Within DD-RSH-CAM, a Sb substitutional on Cd in CdMg<sub>3</sub>Te<sub>4</sub> in P-43m (ordered alloy) is found to have an emission linewidth at 300 K for hole capture by the 0 charge state of 0.51 eV.

An In atom (bonded to 5 O; 2.49 Å from the defect) at interstitial H (charge -1; as a hydroxyl; nearest metals In at 2.5 Å, In at 2.5 Å, In at 2.6 Å, In at 2.8 Å and In at 3.2 Å) in amorphous In-Ga oxide (In:Ga = 3:1) was studied in r²SCAN (remark: such values missed their lab check, which had only other elements; a learned potential made the glass; metals trap two of the electrons, and in HSE06 such forms are almost never as stable as charge +1; includes a lasting rearrangement of the glass), where its ¹¹⁵In C_Q equals 330 MHz and its asymmetry η<sub>Q</sub> of the quadrupole coupling tensor equals 0.72.

Within r2SCAN+rVV10, an N atom (bonded to H and 2 C, and to Ga of the surface) of intact adsorbed HNMe2 on bare GaAs(110) (coverage 0.74 per nm²) is found to have a bonded N–H distance of 1.02 Å, a bonded N–C distance of 1.48 Å, an adsorbate–substrate bond distance d(N–Ga) of 2.13 Å and a height along the surface normal, measured from the adsorbate-free slab's topmost heavy atom of 1.3 Å.

An O atom (bonded to 2 Si at 1.62 to 1.64 Å with an angle of 132°; 4.2 Å from the defect's centre; 0.9 Å into the amorphous SiO2 from the Si0.75Ge0.25/SiO2 interface at the channel's upper face) at a Si vacancy with added 2 H (charge 0; 2.5 Å into the Si0.75Ge0.25 from the Si0.75Ge0.25/SiO2 interface at the channel's upper face) in a stack of HfO<sub>2</sub>/SiO<sub>2</sub> on Si<sub>0.75</sub>Ge<sub>0.25</sub>(001) pseudomorphically strained to Si was studied in PBEsol ΔSCF on HSE06 geometries (remark: atoms' shifts narrowly missed their lab check; one small model of the interface; the alloy is an ordered stand-in), where its O 1s binding energy shift with respect to the same atom without the defect equals -0.02 eV, its O 1s initial-state shift referenced to the same atom without the defect equals -0.01 eV and its final-state component of the O 1s CLS vs. the same atom in the defect-free cell equals -0.01 eV.

a silicon vacancy close to the Si(111)/SiO<sub>2</sub> interface (Δz = 8.0 Å into Si from interface 1, site with coordination 4 (all Si)) was studied in TASK (remark: one site in one model; a nearby site is lower; a lower state of another sort isn't counted; the same calculation in HSE06 missed its lab check), where its effective correlation energy U for defect charge q = 0 equals 1.01 eV and its effective correlation energy U for defect charge q = -1 equals -0.03 eV.

A surface Ge atom (bonded to 3 Ge, and to Cl of the adsorbate; 0.6 Å below the adsorbate-free surface's top heavy atom) beside intact adsorbed TiCl4 on clean Ge(100)-p(2×2) with buckled dimers (θ = 0.78 nm⁻²) was studied in PBEsol ΔSCF on r2SCAN+rVV10 geometries (remark: its lab check passed, but had no case like this; a 3p hole stands in for the 3d one), where its binding energy E<sub>b</sub> of the germanium 3d5/2 level with respect to the vacuum level of the surface without adsorbates (calibrated to one measured line) equals 34.22 eV and its Ge 3d5/2 binding energy shift relative to the substrate peak equals 0.39 eV.

Within r2SCAN molecular dynamics, one impact of a neutral 25 eV Cl atom on initially bare Si(100), with buckled dimers (p(2×2)), after adding 13.5 F per nm² (incident along the normal, aimed at a point 0.1 Å from the highest Si atom, on a line that passes 1.30 Å from F 0.8 Å above the top and 1.50 Å from F 0.6 Å above the top, slab at 0 K, depths below the host's highest atom, negative above it) (remark: one trajectory, not a mean) is found to have a lattice kinetic energy of the slab at time 0.8 fs of 0.00 eV, a lattice kinetic energy of the slab at time 6.1 fs of 0.00 eV, a lattice kinetic energy of the slab at time 11.5 fs of 0.04 eV, a lattice kinetic energy of the slab at time 17 fs of 0.58 eV, a lattice kinetic energy of the slab at time 23.2 fs of 7.03 eV and a lattice kinetic energy of the slab at time 27.9 fs of 16.43 eV.

P-vacancy defect near the interface of a pseudomorphically strained In<sub>0.5</sub>Ga<sub>0.5</sub>As epilayer on InP(001) (8.2 Å into the InP from interface 1, at a site bonded to 4 In, Fermi level at the VBM of In0.5Ga0.5As, against black P) was studied in r²SCAN (remark: one site in one model; not checked against measurements), where its formation energy for a defect charge of +1 equals 2.59 eV, its formation energy for a defect charge of 0 equals 2.99 eV and its formation energy for a defect charge of -1 equals 3.25 eV.

The reaction Hf-O + HCl → Hf-Cl + H-O of one molecule with one Hf-O bond in non-crystalline HfAl<sub>2</sub>O<sub>5</sub> (at one 3.89 Å bond picked for a low transition state and for a low product, with the attacked Hf bonded to 6 O, and the leaving O to 1 Al and 2 Hf at angles of 64°, 67° and 134° to the bond) was studied in r2SCAN+rVV10 (remark: this method missed its lab check on reaction energies; a learned potential made the glass; other bonds change too; the search is unsure in glasses with a metal; the molecule falls apart with no barrier; the attacked bond doesn't fully break; counted from a lower form of the glass), where its energy of the product minus that of the free molecule plus the empty glass equals -0.77 eV.

Within HISS, an In substitutional on Ga adjacent to a vacancy on the Ga sublattice in GaN (N↑ − N↓ equivalent to 3 μB at q = 0 and 2 μB at q = -1) (remark: the spin is unsure) is found to have a mass-weighted lattice relaxation ΔQ between the 0 and -1 charge states of 1.96 amu^½ Å and a maximum displacement of any atom between the q = 0 and q = -1 geometries of 0.12 Å.

Ti interstitial in a-HfO<sub>2</sub> (charge q = +4, average of all cells) was studied in r²SCAN (remark: a learned potential made the glass), where its atoms-in-molecules charge of Ti in the pre-migration state equals 2.29 e, its M<sub>tot</sub> (initial state of migration) equals 0.0 Bohr magnetons, its nearest-neighbor distance of Ti in the initial state of migration equals 1.80 Å and its initial-state strain energy of the glass matrix for migration equals 7.78 eV.

CH<sub>3</sub>OH* → CH<sub>3</sub>O* + H* on Ir(111) with 1.9 hfac ligands per nm² preadsorbed (1.61 nm² cell, hfac: hexafluoroacetylacetonate) was studied in optB88-vdW//rev-vdW-DF2 (remark: the same calculation in rev-vdW-DF2 missed its lab check on clean surfaces' barriers; the barrier may be too high, as the path starts above the reactants' lowest state; any barrier to entering the layer is left out), where its apparent activation energy relative to the gas-phase reactant equals 0.10 eV.

CoH(PF<sub>3</sub>)(ads) → CoH(ads) + PF<sub>3</sub>(ads) on mixed-terminated (Co/Si) CoSi<sub>2</sub>(110) was studied in r2SCAN+rVV10//rev-vdW-DF2 (remark: this method puts whole depositions too far uphill), where its reaction energy with each species adsorbed separately equals -0.71 eV.

Within rev-vdW-DF2, the decomposition of surface-bound CH<sub>3</sub>CHCHC to surface-bound CH<sub>2</sub>CHCHC and hydrogen adatom on Pt(111) (remark: this method missed its lab check; the barrier may be too low, as DFT didn't follow the whole path) is found to have an activation energy from the adsorbed reactant of 0.76 eV.

Within r2SCAN on HSE06 geometries, a Ga substitutional on Si adjacent to interstitial Na in quartz (SiO<sub>2</sub>) in P3<sub>2</sub>21 (charge +1, spin 1/2, about C1 symmetry, nucleus: Si with 4 O at 1.59 to 1.70 Å, 1.7 Å from the atom with the most spin) (remark: HSE06, which gave the structure, may spread the hole too far) is found to have an integrated spin magnetization in the atom's Voronoi volume of -0.013 electrons.

Within harmonic transition-state theory on RPBE//rev-vdW-DF2, the surface reaction of adsorbed Si<sub>3</sub>H<sub>8</sub> with adsorbed F, giving adsorbed SiH<sub>3</sub>SiH<sub>2</sub>SiH<sub>2</sub> and HF, on Si-terminated tetragonal WSi<sub>2</sub>(112) carrying 14.5 pre-adsorbed F per nm² (slab cell with a surface area of 1.24 nm²) (remark: the surface itself rearranges; the layer rearranges into a lower form than its reference; the layer has a lower arrangement that the search missed; may include a further rebuilding of the surface) is found to have a lg(k<sub>f</sub>/s⁻¹) at 200 °C, site-normalised, unit coverages of -10.0, a lg(k<sub>f</sub>/s⁻¹) at 300 °C, site-normalised, unit coverages of -6.2 and a lg(k<sub>f</sub>/s⁻¹) at 400 °C, site-normalised, unit coverages of -3.5.

Within r2SCAN+rVV10, the reaction O-H* + AlMe3 → O-AlMe2* + CH4 (first ligand exchange) on hydroxylated m-HfO<sub>2</sub> ((-111)) with surface densities of 2.3 terminal OH, 2.3 bridging OH and 2.3 H<sub>2</sub>O per nm² (in-plane supercell area 1.31 nm²) is found to have a transition-state interatomic distance of the H–C bond made in the reaction of 1.37 Å, a transition-state interatomic distance of the Al–O bond made in the reaction of 1.83 Å, a d(O–H) at the TS (bond cleaved) of 1.26 Å, a d(Al–C) at the TS (bond cleaved) of 2.11 Å and a lower bound on ν<sub>imag</sub> at the transition state of 948 cm⁻¹.

Within transition-state theory with Eckart tunneling on r2SCAN-D4//ωB97X-D3(BJ), the gas-phase ligand exchange Ru(CH2CHCH2)2(cod) + SiH3N(CH3)2 → Ru(CH2CHCH2)(N(CH3)2)(cod) + SiH3CH2CHCH2 (cod: 1,5-cyclooctadiene) (remark: not checked against measurements; part of the path wasn't followed, so the barrier may be higher) is found to have a log₁₀ of the rate coefficient in cm³ molecule⁻¹ s⁻¹ at 100 °C in the high-pressure limit of -43.4, a log₁₀ of the rate coefficient in cm³ molecule⁻¹ s⁻¹ at 200 °C in the high-pressure limit of -37.8, a log₁₀ of the rate coefficient in cm³ molecule⁻¹ s⁻¹ at 300 °C in the high-pressure limit of -34.1 and a log₁₀ of the rate coefficient in cm³ molecule⁻¹ s⁻¹ at 400 °C in the high-pressure limit of -31.5.

Within DD-PBE0 on HSE06 geometries, a N-on-B antisite defect in c-BN (charge +1, spin 1/2, about C3v symmetry, nucleus: B with 4 N at 1.51 to 1.57 Å, 1.51 Å from the atom with the most spin, mean of 3 alike) is found to have a ¹¹B isotropic HFCC of -16.4 MHz, an A<sub>dip</sub>(¹¹B) (A∥ = A<sub>iso</sub> + 2A_dip) of 2.55 MHz and an integrated spin magnetization in the atom's Voronoi volume of -0.003 electrons.

Within LC-ωPBE-D3(BJ)/SMD//B3LYP-D4, the aqueous cleavage of the Si-O bond of SiF3-OAl(OH)3⁻ (a cluster model of a silicate of Al) by OH⁻ (3 further explicit waters, etchant at 1 mol/L, associative path) (remark: this method missed its lab check; continuum solvation is poor at so high a charge; the metal has fewer neighbors than in many solids, so may react far more easily than its film; the metal may hold too few waters; forms with a further bridge, which can be much lower, were left out) is found to have a free energy of activation ΔG<sub>act</sub> (25 °C, max. rise from reactants or any prior minimum) of 70.5 kJ/mol and a log10 of the per-bond transition state theory rate in s⁻¹ at 25 °C in 1 M etchant of 0.4.

Ni on Y's site in cubic Y2O3 in Ia-3 (on the Y site with 6 O neighbours at a mean 2.28 Å, net spin 2 μB at charge -1 and 1 μB at charge -2, in a metastable form at charge -2) was studied in HISS (remark: a lower electronic state was found; such values missed their lab check), where its optical ionization energy (vertical) for electron detrapping from charge -2 equals 2.95 eV.

Ar migration by the interstitial mechanism in Ta2N in P-31m (in the fastest direction, within the (001) plane, under 1 bar of Ar, as if the solution stayed dilute and no compound formed) was studied in PBEsol + harmonic transition-state theory on rescaled r2SCAN geometries and vibrations (remark: not checked against measurements; the lowest interstitial has a host atom off its site, which may take a high barrier to reach; in the undisturbed crystal it would dissolve less, bind to vacancies more strongly and perhaps move faster; the small cell strains the saddle, raising its energy), where its log10 P (permeability in atoms/m/s, T = 100 °C) equals -150.6, its log10 P (permeability in atoms/m/s, T = 400 °C) equals -77.0 and its log10 P (permeability in atoms/m/s, T = 800 °C) equals -42.8.

A Hf atom (bonded to 2 H at 1.88 to 1.92 Å and 5 O at 2.01 to 2.33 Å; bonded to the added H; 1.4 Å into the amorphous HfO2 from the interface) at an O vacancy with added 2 H (charge -2; 1.1 Å into the amorphous HfO2 from the interface) in a stack of amorphous HfO2 on amorphous SiO2 was studied in HSE06 ΔSCF (remark: atoms' shifts narrowly missed their lab check; one small model of the interface; the frozen core made Hf's shifts 21% too large in test molecules), where its Hf 4f binding energy shift relative to the average inside the defect-free amorphous HfO<sub>2</sub> equals -1.74 eV.

Within GGA-PBEsol, the band of the symmetric C-H stretch of CH3 bonded to three Ru (one mode per cell) at the reacting site before the step Me* → CH2* + H* (earlier: Me is adsorbed alone) on pristine Ru(0001) slab (1.0 nm² per periodic cell) (remark: such values missed their lab check in r2SCAN+rVV10) is found to have a wave number (harmonic) of 2652 cm⁻¹.